Computed values

formula; symmetry; case; measured; theory; remark; result
trigonal CdHgZn4S6; No. 156; -; -; hybrid DFT (HSE06); -; "calculated largest gap near EF 1.967 eV; calculated occupied-unoccupied gap 1.967 eV"
monoclinic In3GaAl2P6; No. 6; neutral P vacancy (site 2 of 6), 24-atom cell; -; RS-DDH; doubtful: a missing or small moment may come from starting with too little spin, or none; "calculated largest gap near EF 0.800 eV; calculated occupied-unoccupied gap 0.000 eV; net spin magnetic moment per cell 0.000 μ_B; max. atomic spin moment ms 0.000 μ_B"
CsPb2F5; I4/mmm; neutral O interstitial, 32-atom cell; -; BLYP; -; "calculated largest gap near EF 1.970 eV; calculated occupied-unoccupied gap 1.970 eV"
paraelectric SbSI; Pnma; -; optical gap = 1.95 eV (paraelectric, 300 K, optical absorption edge); DD-r2SCANH; -; "calculated largest gap near EF 2.414 eV; calculated occupied-unoccupied gap 2.414 eV"
orthorhombic Y2SSe2; No. 63; neutral interstitial He atom, 30-atom cell; -; hybrid DFT (HSE06); -; "calculated largest gap near EF 1.415 eV; calculated occupied-unoccupied gap 1.415 eV"
monoclinic GaAlPSb; No. 6; N-on-P substitution (site 1 of 2), 1 in 8; -; hybrid DFT (HSE06); -; "calculated largest gap near EF 0.473 eV; calculated occupied-unoccupied gap 0.473 eV"
orthorhombic Cs2As3; No. 69; Pb-on-As substitution (site 2 of 2), 1 in 18; -; DD-RSH-CAM; -; "calculated largest gap near EF 0.905 eV; calculated occupied-unoccupied gap 0.905 eV; net spin magnetic moment per cell 1 μ_B; max. atomic spin moment ms 0.158 μ_B"
orthorhombic Ge2N2O; No. 36; P-on-N substitution, 6.25% P; -; DFT (r2SCAN); doubtful: the cell isn't fully relaxed; "calculated largest gap near EF 3.141 eV; calculated occupied-unoccupied gap 3.141 eV"